Simulation summary

r²SCAN run on monoclinic strontium magnesium zinc nitride SrMgZnN₂ (No. 12) finished: volume = 15.3 Å³ per atom
r²SCAN run on orthorhombic cobalt beryllium silicide Co₃BeSi₄ (No. 71) finished: volume = 11.5 Å³ per atom